Simulation summary

Compound, Theory, Remark, Specific resistance (resistance × area) [fΩ m²], Mean reflection coefficient for electrons [%], Landauer G/A [×10¹⁵ S/m²]
sigma-17 [001] symmetric tilt boundary on (530) in face-centred cubic Rh, r2SCAN + Landauer transport, this method missed its lab check; may not be converged, 0.351, 45.2, 1.289